Formula & Case & Method & Remark & Result \\
\hline
Si(100)-(2×1), with one H on each dimer atom, then modified (H replaced by I: 0.8 per nm²) & recoil ejection of I from the surface, kick along the outward normal to the I atom, which has 1 I-Si bond to the surface and is outermost, 1.18 nm² cell at 0 K & PBEsol on r2SCAN geometries & the same calculation in r2SCAN missed its lab check on differences between elements' cohesive energies & energy to remove a neutral I atom to infinity without relaxation 3.30 eV \\
hydroxylated monoclinic HfO2(001), with 7.6 bridging OH per nm², then modified (added HF: 0.9 per nm²) & recoil ejection of F from the surface, fluorine at a depth of 0.08 Å from the slab's highest atom, attached through 1 F–Hf bond, recoiling perpendicularly outward, 0 K, 1.06 nm² cell & PBEsol on r2SCAN geometries & not checked against measurements & energy to remove a neutral F atom to infinity without relaxation 7.39 eV \\
Si0.5Ge0.5 (100) (2×1) dimer-reconstructed surface, one H per dimer atom, partly F-substituted (4.9 F/nm² in place of H) & recoil ejection of F from the surface, 1.22 nm² slab at 0 K, outermost F launched along the outward normal, 1 bond to substrate Si & PBEsol on r2SCAN geometries & not checked against measurements & energy to remove a neutral F atom to infinity without relaxation 7.00 eV \\